Compound; Symmetry; Functional; Result
Ca6Mg2In; P-3m1; r2SCAN; "imaginary part of the dielectric constant due to interband transitions at 0.5 eV 80; imaginary part of the dielectric constant due to interband transitions at 0.75 eV 44; imaginary part of the dielectric constant due to interband transitions at 1 eV 29; imaginary part of the dielectric constant due to interband transitions at 1.25 eV 18; imaginary part of the dielectric constant due to interband transitions at 1.5 eV 12; imaginary part of the dielectric constant due to interband transitions at 2 eV 6.3"
C14H16Cl2PtS2; P-1, No. 2; r2SCAN+rVV10; splitting of the top two valence bands 0.39 eV